First-principles data

compound, space group, system, theory, result
Au4 F1 Rb6, P4/mnc, recoil-free γ-ray resonance absorption by gold-197, r²SCAN, Mössbauer quadrupole splitting of gold -1.81 mm/s; Au-site V_zz -16.2 ×10²¹ V/m²; (V_xx − V_yy)/V_zz at the Au site 0.56
Al1 Au2 Mg3, Ibam, recoil-free γ-ray resonance absorption by gold-197, r²SCAN, Mössbauer quadrupole splitting of gold -1.73 mm/s; Au-site V_zz -16.0 ×10²¹ V/m²; (V_xx − V_yy)/V_zz at the Au site 0.31
Au1 Ti4 Zn3, Pmma, recoil-free γ-ray resonance absorption by gold-197, r²SCAN, Mössbauer quadrupole splitting of gold -1.78 mm/s; Au-site V_zz -16.3 ×10²¹ V/m²; (V_xx − V_yy)/V_zz at the Au site 0.40
Au2 Cu3 La1, P6/mmm, recoil-free γ-ray resonance absorption by gold-197, r²SCAN, Mössbauer quadrupole splitting of gold -1.94 mm/s; Au-site V_zz -18.3 ×10²¹ V/m²; (V_xx − V_yy)/V_zz at the Au site 0.00
Au1 Ba1 In1, P-6m2, recoil-free γ-ray resonance absorption by gold-197, r²SCAN, Mössbauer quadrupole splitting of gold 3.86 mm/s; Au-site V_zz 36.4 ×10²¹ V/m²; (V_xx − V_yy)/V_zz at the Au site 0.00
Ge4 Ir1 La2 Ru3, P-4m2, recoil-free γ-ray resonance absorption by iridium-193, r²SCAN, Mössbauer quadrupole splitting of iridium 0.91 mm/s; Ir-site V_zz 5.90 ×10²¹ V/m²; (V_xx − V_yy)/V_zz at the Ir site 0.00
Au3 Bi3 Sr1, P6_3/m, recoil-free γ-ray resonance absorption by gold-197, r2SCAN+rVV10, Mössbauer quadrupole splitting of gold 2.37 mm/s; Au-site V_zz 22.1 ×10²¹ V/m²; (V_xx − V_yy)/V_zz at the Au site 0.28
Cu1 Ir1 La2, Amm2, recoil-free γ-ray resonance absorption by iridium-193, r²SCAN, Mössbauer quadrupole splitting of iridium -2.79 mm/s; Ir-site V_zz -16.5 ×10²¹ V/m²; (V_xx − V_yy)/V_zz at the Ir site 0.79
Fe1 Ir1 Rh6, P4/mmm, recoil-free γ-ray resonance absorption by iridium-193, r²SCAN, Mössbauer quadrupole splitting of iridium 0.89 mm/s; Ir-site V_zz 5.74 ×10²¹ V/m²; (V_xx − V_yy)/V_zz at the Ir site 0.00
Au2 Ba3 Ge2, Immm, recoil-free γ-ray resonance absorption by gold-197, r²SCAN, Mössbauer quadrupole splitting of gold 3.45 mm/s; Au-site V_zz 31.4 ×10²¹ V/m²; (V_xx − V_yy)/V_zz at the Au site 0.46
Sr2Au2Sn, Immm, 197Au Mössbauer spectrum, r²SCAN, Mössbauer quadrupole splitting of gold 3.97 mm/s; Au-site V_zz 37.3 ×10²¹ V/m²; (V_xx − V_yy)/V_zz at the Au site 0.13
Cl6 Ir1 Pb1 Rb1, P-31c, recoil-free γ-ray resonance absorption by iridium-193, r2SCAN+rVV10, Mössbauer quadrupole splitting of iridium 0.23 mm/s; Ir-site V_zz 1.47 ×10²¹ V/m²; (V_xx − V_yy)/V_zz at the Ir site 0.00
Au1 Hf2 Ir2, P4/mbm, recoil-free γ-ray resonance absorption by gold-197, r²SCAN, Mössbauer quadrupole splitting of gold 2.87 mm/s; Au-site V_zz 27.1 ×10²¹ V/m²; (V_xx − V_yy)/V_zz at the Au site 0.00
Au4 Cu2 La1, I4/mmm, recoil-free γ-ray resonance absorption by gold-197, r²SCAN, Mössbauer quadrupole splitting of gold 2.04 mm/s; Au-site V_zz 18.9 ×10²¹ V/m²; (V_xx − V_yy)/V_zz at the Au site 0.33
Ir2 Pt1 Rh5, I4/mmm, recoil-free γ-ray resonance absorption by iridium-193, r²SCAN, Mössbauer quadrupole splitting of iridium -0.14 mm/s; Ir-site V_zz -0.88 ×10²¹ V/m²; (V_xx − V_yy)/V_zz at the Ir site 0.00
Au1 Ru2 Y3, P4/mmm, recoil-free γ-ray resonance absorption by gold-197, r²SCAN, Mössbauer quadrupole splitting of gold -1.61 mm/s; Au-site V_zz -15.2 ×10²¹ V/m²; (V_xx − V_yy)/V_zz at the Au site 0.00